Calculated properties

When La6SiN4 (Cmcm, no. 63) is calculated with r2SCAN, the volume is 21.6 A^3/atom.
We ran r2SCAN + SOC on ZnFeMn6N2 (P4/mmm, no. 123) and found that its Fe orbital moment for magnetization along the c axis is 0.053 μ_B, its Zn orbital moment for magnetization along the c axis is -0.002 μ_B, its Fe orbital moment for magnetization along the a axis is 0.028 μ_B and its Zn orbital moment for magnetization along the a axis is -0.001 μ_B.
We ran r2SCAN + SOC on Al3FeSc2 (R-3m, no. 166) and found that its Sc orbital moment for magnetization along the c axis is 0.001 μ_B, its Fe orbital moment for magnetization along the c axis is 0.065 μ_B, its Sc orbital moment for magnetization along the a axis is -0.002 μ_B and its Fe orbital moment for magnetization along the a axis is 0.062 μ_B.
When a Mo-on-Y antisite (Mo_{Y}) in Y2MoO12Se3 (P-1, no. 2) (2i Wyckoff site with reduced coordinates (0.2, 0.18, 0.17)) is calculated with r2SCAN with HSE06 band edges, the charge-state transition level (1-/2-) under the CBM is 0.20 eV.
We ran r2SCAN on PtRh2Ge (Cmcm, no. 63) and found that its EFG tensor eigenvalue Vzz for Pt is 6.51 ×10²¹ V/m² and its EFG asymmetry parameter η at the Pt site is 0.29.
We ran r2SCAN + SOC on Hf3Fe2Ir (P4/mmm) and found that its Fe orbital moment for magnetization along the a axis is 0.023 μ_B.
When Cu3VSe4 (P-43m) is calculated with GW (G₀W₀@r2SCAN), the calculated bandgap energy is 1.64 eV.
When CeNaK2F8 (I-4m2, no. 119) is calculated with r2SCAN, the magnon stiffness constant D is 234 meV Å² and the exchange stiffness constant is 0.48 pJ/m.